MgTiB4 (space group Pmmm) by LDA (remark: doubtful: it includes the strain energy of another functional's geometry) → enthalpy of mixing ΔH_mix from the P6/mmm end members MgB2 and TiB2 75.14 meV atom⁻¹